Calculated properties

## CrAs (Pnma), (010) surface, 7.2 Å film
PBE results
mean NN distance: 2.461 angstrom
slab thickness between the outermost nuclei: 5.803 angstrom
minimum distance between any two atoms: 2.424 angstrom

## MoNaO2(11-20) surface (R-3m), thickness t = 7.1 Å
PBEsol results
mean NN distance: 2.105 angstrom
slab thickness between the outermost nuclei: 6.398 angstrom
minimum distance between any two atoms: 1.979 angstrom